DFT results

compound	system	functional	remark	result
short-circuited SrIrO3/BaTiO3/SrIrO3 (001) capacitor with a tetragonal P4mm film and SrO-terminated electrodes	17 cation planes thick, ending in TiO2, cubic perovskite SrIrO3 strained to fit the film, abrupt single-domain model, at the interface that the polarization points away from	r2SCAN+rVV10	not checked against measurements	areal density of Ti(film)–Sr(electrode) contacts 25.4 per nm²; shortest distance from a film titanium atom to an electrode strontium atom 3.40 Å; interatomic distance averaged over Ti(film)···Sr(electrode) contacts 3.40 Å; areal density of Ba(film)–Sr(electrode) contacts 6.4 per nm²; shortest distance from a film barium atom to an electrode strontium atom 3.89 Å; interatomic distance averaged over Ba(film)···Sr(electrode) contacts 3.89 Å
short-circuited SrMoO3/PbZr0.5Ti0.5O3/SrMoO3 (001) capacitor with a tetragonal P4mm film and SrO-terminated electrodes	17 cation planes thick, ending in (Zr,Ti)O2, ordered alloy, cubic perovskite SrMoO3 strained to fit the film, abrupt single-domain model, at the interface that the polarization points away from	r2SCAN+rVV10	not checked against measurements	areal density of Ti(film)–Sr(electrode) contacts 12.6 per nm²; shortest distance from a film titanium atom to an electrode strontium atom 3.44 Å; interatomic distance averaged over Ti(film)···Sr(electrode) contacts 3.44 Å
short-circuited SrNbO3/PbZr0.5Ti0.5O3/SrNbO3 (001) capacitor with a tetragonal P4mm film and SrO-terminated electrodes	17 cation planes thick, ending in (Zr,Ti)O2, ordered alloy, cubic perovskite SrNbO3 strained to fit the film, abrupt single-domain model, at the interface that the polarization points away from	r2SCAN+rVV10	not checked against measurements	areal density of Ti(film)–Sr(electrode) contacts 12.6 per nm²; shortest distance from a film titanium atom to an electrode strontium atom 3.42 Å; interatomic distance averaged over Ti(film)···Sr(electrode) contacts 3.42 Å
short-circuited SrRuO3/PbTiO3/SrRuO3 (001) capacitor with a tetragonal P4mm film and SrO-terminated electrodes	21 cation planes thick, ending in TiO2, cubic perovskite SrRuO3 strained to fit the film, abrupt single-domain model, at the interface that the polarization points away from	r2SCAN+rVV10	not checked against measurements	areal density of Ti(film)–Sr(electrode) contacts 26.6 per nm²; shortest distance from a film titanium atom to an electrode strontium atom 3.36 Å; interatomic distance averaged over Ti(film)···Sr(electrode) contacts 3.36 Å; areal density of Pb(film)–Sr(electrode) contacts 6.6 per nm²; shortest distance from a film lead atom to an electrode strontium atom 4.00 Å; interatomic distance averaged over Pb(film)···Sr(electrode) contacts 4.00 Å